First-principles data

TlYTe$_2$ (R$\bar{3}$m) by HSE06 -> theoretical minimum direct band gap 1.91 eV